Simulation summary

Zr(MeCp)2Me(OMe) adsorbed on α-cristobalite SiO2(101) with 4.9 single silanols per nm², undissociated, 0.61 molecules/nm²
functional: rev-vdW-DF2//r2SCAN+rVV10
remark: the same calculation in r2SCAN+rVV10 missed its lab check
E_ads (negative for stable adsorption): -1.00 eV

gas-phase ion-pair formation e⁻ + HfCl(NMe2) → Hf(NMe2)⁺ + Cl⁻ + e⁻
functional: ωB97M-V//ωB97X-D3(BJ)
remark: not checked against measurements; the spin-orbit correction may lower a closed shell slightly too much
E_th (thermochemical, 0 K): 7.55 eV

β-N4Si3, substitutional Sn impurity at the Si site, charge state -2, off-site Sn (interstitial–vacancy-like), free-carrier scattering neglected, defect concentration 1×10²⁰ cm⁻³
functional: PBEsol (partly with r2SCAN force constants) + T-matrix and Boltzmann transport
remark: the same calculation in r2SCAN missed its lab check on dopants that give free carriers; the defect's scattering is probably a little low; this method makes the pure crystal's conductivity far too high
lattice thermal conductivity perpendicular to the c axis at 300 K: 42.9 W/m-K
lattice contribution to the thermal conductivity in the c direction at 300 K: 74.2 W/m-K

elementary step *PH → *H + *P on Co(0001)
functional: optB88-vdW//rev-vdW-DF2
remark: the same calculation in rev-vdW-DF2 missed its lab check; the path may rise further; only an estimate, as no saddle converged
E_TS − E_IS, with the adsorbed reactant as initial state: 0.17 eV

ZrO2 in the polar orthorhombic Pca2_1 structure with Al replacing 6.25% and Ga replacing 6.25% of the cations, charge-balanced by vacancies on 3.12% of the O sites, cell and ions relaxed to zero stress, single Zr28Al2Ga2O62 SQS cell, single-domain state, 1 along the long axis, 3 along P measured from the fluorite phase
functional: DFT (PBEsol)
remark: not checked against measurements; the polar phase is strongly distorted
C44: 59 GPa
C55: 44 GPa
C66: 62 GPa

the reaction Ir(CH3C(O)CHC(CH2)O)* → Ir* + CH3C(O)CHC(CH2)O* on Si-terminated IrSi(011) (axes b < a < c)
functional: rev-vdW-DF2
remark: this method puts whole depositions too far uphill
reaction energy E_rxn, non-interacting separate adsorbates: -0.16 eV

gas-phase DEA reaction CClI + e⁻ → CI⁻ + Cl
functional: CCSD(T)//ωB97X-D3(BJ)
remark: not checked against measurements
E_th (thermochemical, 0 K): 1.63 eV

Ge-doped anatase TiO2 (2 Ge replacing Ti per 8 f.u.), one special quasirandom structure, stress-free, space group C2/m, axes of the ideal anatase cell ordered a ≤ b
functional: DFT-LDA
remark: the same calculation in PBEsol on the r2SCAN+rVV10 structure missed its lab check
high-frequency dielectric constant along a: 6.05
high-frequency relative permittivity ε_∞ in the b direction: 6.01
optical dielectric constant along the c axis: 5.79